First-principles data

HfSSe (space group P3m1, no. 156) (at a pressure of 4 GPa) was studied in HSE06+D3(BJ), where its calculated smallest direct gap equals 1.704 eV.

Within DSH, Al3InP4 (space group P3m1, no. 156) is found to have a calculated smallest direct gap of 2.642 eV.